DFT results

* bare Ru(0001), reaction Hf(NMe2)4 → C8H23HfN4* + H* (by C-H scission; Hf(NMe2)4 = tetrakis(dimethylamido)hafnium) at a full inhibitor layer of pyridine (bound by pyridine → pyridine*; 2.5 per nm²), less one molecule per cell,, 1.57 nm² cell, gas at 10 Pa: transition-state theory on r2SCAN+rVV10 (remark: not checked against measurements; assumes that the H is carried off; other bonds change too; the inhibitors move aside, over an unknown barrier; with estimated vibrations) log10 of the net turnover frequency in s⁻¹ at 150 °C, neglecting competing reactions 4.1, log10 of the net turnover frequency in s⁻¹ at 250 °C, neglecting competing reactions 4.1, log10 of the net turnover frequency in s⁻¹ at 350 °C, neglecting competing reactions 3.6
* ZrNbP (space group Pnma), r2SCAN structure, axes b < a < c: r2SCAN + SOC + Boltzmann transport with a constant mean free path (remark: the same calculation in r2SCAN missed its lab check) 295 K Hall concentration (unsigned, from the mean Hall coefficient) 1.47 ×10²² cm⁻³, Hall mobility at 295 K normalized to a 1 nm mean free path 2.11 cm2/V·s
* the Al adatom on Al-terminated CsCl-type RhAl(210), ideal cut, lowest-energy termination: r2SCAN + transition-state theory with r2SCAN vibrations (remark: this method missed its lab check on pure metals' adatoms; uses lower magnetic states in which it wasn't relaxed) lg D_defect (D in cm²/s, 300 °C, ⊥ [001]) -11.6, log10 of the surface diffusion coefficient for mass transport times layer thickness, δD_s in cm³/s, at 100 °C across [001] for the stoichiometric crystal -43.0, log10 of the surface diffusion coefficient for mass transport times layer thickness, δD_s in cm³/s, at 300 °C across [001] for the stoichiometric crystal -31.0, log10 of the surface diffusion coefficient for mass transport times layer thickness, δD_s in cm³/s, at 400 °C across [001] for the stoichiometric crystal -27.7
* the aqueous cleavage of the Ge-O bond of GeCl(OH)2-OGeH3 (a cluster model of GeO2) by acid hydrolysis with H3O⁺, 3 further explicit waters, etchant at 1 mol/L, associative path: PBE0-D3(BJ)/SMD//B3LYP-D4 (remark: this method missed its lab check; the change with temperature is unreliable) log₁₀(k_TST/s⁻¹) per bond (80 °C, [etchant] = 1 M) 3.5, log₁₀(k_TST/s⁻¹) per bond (160 °C, [etchant] = 1 M) 3.2
* Si0.5Ge0.5(100)-(2×1) with its dimer atoms each bearing one Cl, etch step Cl2(g) → 2 Cl (together on the site's own Si), with the surface's Ge-Si (the named bond) and Si-Cl parted (the first reaction of Cl2 near the Si-Ge back bond of (*Ge)(*Si)SiCl2; once the site has reacted with 1 Cl2), surface area of 1.22 nm² per cell: r2SCAN+rVV10 (remark: this method missed its lab check on barriers; a higher saddle may lie on the way; another bond may react more easily; includes the strain of a crowded layer; one random arrangement of the alloy) activation energy from the adsorbed state 0.74 eV, transition-state energy relative to the separated reactants 0.53 eV, reverse barrier 2.75 eV, overall barrier (largest rise from any state to a later one) 0.74 eV
* amorphous SiO2 surface with an OH density of 4.1 nm⁻², reaction O-H* + HfCp2Cl2 → O-Hf(C5H5)2Cl* + HCl (HfCp2Cl2 = dichlorobis(cyclopentadienyl)hafnium) at a full inhibitor layer of (dimethylamino)trimethylsilane (bound by SiMe3(NMe2) + H* → SiC3H9* + C2H7N; 2.8 per nm²), less one molecule per cell,, 1.45 nm² supercell, gas pressure 10 Pa: transition-state theory on rev-vdW-DF2//r2SCAN+rVV10 (remark: not checked against measurements; one patch of a glass that a learned potential made; the slab has a lower form; with estimated vibrations) Arrhenius activation energy referenced to the adsorbed state at 250 °C 1.43 eV, log10 k_fwd (k_fwd in s⁻¹, adsorbed reactant) at 250 °C -2.1, log10 of the rate constant of the reverse reaction in s⁻¹ at 250 °C 12.1, base-10 logarithm of the reactive sticking coefficient, 250 °C -13.5
* pristine Ir(111), O atom (in C4O4W; bonded to C; O-C 1.18 Å) of reacted W(CO)6 (split into C4O4W (on Ir) and 2 × CO (on Ir)), coverage = 0.98/nm2: RPBE ΔSCF on r2SCAN+rVV10 geometries (remark: its lab check passed, but had no case like this; other products may be lower) E_B(O 1s) (E_F = 0, calibrated to one experimental line) 530.74 eV
* InGaZnO4 in a low-density amorphous state at 5.24 g/cm³, O atom (bonded to 1 In, 1 Ga and 1 Zn at 1.82 to 2.09 Å), quenched sample no. 7, free of defects: r2SCAN meta-GGA (remark: such values missed their lab check; a learned potential made the glass) oxygen-17 quadrupolar coupling C_Q 4.08 MHz, EFG asymmetry parameter η 0.48
* RhF2 + F channel of gas-phase RhF3 dissociation: CCSD(T)//ωB97X-D3(BJ) (remark: not checked against measurements) bond dissociation energy D_0 2.51 eV
* C (space group Fd-3m), F on C's site, in its lowest form at each charge: DD-r2SCAN lowest eigenvalue of the elastic dipole tensor in charge state 0 (positive for lattice expansion) 17.5 eV, middle principal value of the elastic dipole tensor P_ij at q = 0 (positive = expands the crystal) 17.5 eV, maximum eigenvalue of the elastic dipole tensor P_ij for q = 0 (positive = expansive) 26.5 eV
* Ag at the Σ5 (210)[001] symmetric tilt grain boundary in fcc Rh, solute in place of Rh, solute density per area 6.19 nm⁻²: PBEsol + Landauer transport (remark: the same calculation in r2SCAN missed its lab check on pure metals' clean boundaries; may not be converged) segregation-induced change in GB specific resistance 0.229 fΩ m², specific resistance 0.547 fΩ m², mean electron reflection probability 56.2 %, Landauer conductance per unit cross-sectional area 1.027 ×10¹⁵ S/m²
* bulk InAs (F-43m) in which 3.7% of the indium sites are occupied by tin (impurity density 6.6×10²⁰ cm⁻³), neutral dopants in a periodic supercell, lattice constants fixed at the undoped r2SCAN+rVV10 values, without SOC: HSE06 on r2SCAN geometries (remark: this method missed its lab check) computed change in the gap between the host-like VBM and CBM on doping -0.114 eV